First-principles data

Q: What does SevenNet-l3i5 (machine-learned potential) give for cubic lead hafnium oxide in Pm3̄m, cubic (started as Pm-3m)?
A: The longitudinal speed of sound in a polycrystal is 5.236 km/s, the transverse speed of sound in a polycrystal is 2.862 km/s and the elastic Debye temperature is 391.0 K.

Task: estimate the GGA-PBE result for orthorhombic ordered W₀.₇₅Mo₀.₂₅O₃ in Pmm2, orthorhombic (-1.2% uniaxial strain along [010]) (remark: doubtful).
Answer: electron effective mass 0.24 electron masses

Q: What does r²SCAN give for delta-vanadium(III) nitride?
A: The density of states within about 0.2 eV of the Fermi level is 0.838 states/eV per atom and the mean Fermi velocity is 4.415 10⁵ m/s.

Q: What does SevenNet-0 (machine-learned potential) give for tetragonal Sc₂YLaO₆ in P4/mmm, tetragonal (remark: without LO-TO splitting)?
A: The highest zone-center phonon is 793 cm⁻¹.

Q: What does GGA-PBE give for C in Fd-3m (-1.5% biaxial strain in the (001) plane)?
A: The mean electronic relative permittivity is 5.714, the long-wavelength refractive index (mean over directions) is 2.390 and the birefringence (extraordinary less ordinary index) is 0.044.
In experiments on unstrained C (diamond, Fd-3m), the electronic permittivity is 5.67 (square of refractive index, optical refractive index) and the refractive index is 2.42 (at 514.5 nm). In experiments on unstrained C (graphite, P63/mmc), the size of the birefringence is 0.5 (single crystal).

Q: What does GGA-PBE give for cubic CaSO₄ (anhydrous calcium sulfate) in F4̄3m, cubic (+1% uniaxial strain along [111])?
A: The energy relative to the unstrained cell is 0.136 meV/atom and the uniaxial stress, positive in tension is 0.252 GPa.

Task: estimate the LDA result for La3FeAl2O9 in P4/mmm (remark: doubtful: it includes the strain energy of another functional's geometry).
Answer: formation energy -3.3 eV per atom

Task: estimate the PBE+D3(BJ) result for Ga2TeSe in P-6m2 (P-6m2 order with 30% unlike pairs).
Answer: volume 27 Å³ per atom